| crystal | symmetry | theory | result |
|---|---|---|---|
| orthorhombic NbCrCo | Imma | DFT (r2SCAN) | volume-specific absorption cross-section σ_abs/V of a small sphere in H₂O (400–700 nm) 9.3 μm²/μm³; volume-specific absorption cross-section σ_abs/V of a small sphere in H₂O (700–1350 nm) 3.3 μm²/μm³ |
| orthorhombic La3AsO7 | Cmcm | DFT (r2SCAN) | E_f -3.00 eV/atom |
| Sr3Rh2O7 | I4/mmm | DFT (r2SCAN) | spontaneous magnetization 0.16 T; degree of spin polarisation at the Fermi energy -91 % |
| tetragonal MgInAlO4 | P4_122 | hybrid DFT (HSE06) | theoretical bandgap 4.55 eV |
| NaScP2O7 | P21/c | DFT (r2SCAN) | nearest-neighbour bond length d(P–O) 1.50 Å; nearest-neighbour bond length d(Sc–O) 2.01 Å; nearest-neighbour bond length d(Na–O) 2.48 Å |
| Cs2RbKI4 | P2/m | r2SCAN+rVV10 | me* at 6° from the ab-plane normal 0.35 m0; electron mass transverse to that direction 0.36 m0 |
| monoclinic CaSbF5 | C2/c | DFT (r2SCAN) | hole effective mass mh* at 3° to the [101] axis 3.3 m0; hole effective mass along the b axis 7.9 m0; hole effective mass mh* at 2° to the [10−1] axis 8.2 m0 |
| tetragonal InAsS4 | I-4 | r2SCAN+rVV10 | valence-band separation Ev1 − Ev2 0.26 eV |
| monoclinic KPrGeS4 | P2_1 | r2SCAN+rVV10 shifted to the HSE06 gap | refractive index approximately perpendicular to (001) at a wavelength of 589 nm 2.25; refractive index along the b axis at 589 nm 2.30; index of refraction at 7° to the a-axis for a wavelength of 589 nm 2.35 |
| tetragonal SnS | I4/m | r2SCAN+rVV10 | valence-band separation Ev1 − Ev2 0.58 eV |
| tetragonal Ca2Ni3AlP4 | P-4m2 | DFT (r2SCAN) | position of the reflectivity dip 690 nm; reflectivity at the dip 35 % |
| tetragonal Ni2Rh4Sn2B | I4/mmm | DFT (r2SCAN) | Re εr at 633 nm wavelength -6.0; absorptive part ε2 of the complex permittivity for 633 nm light 24 |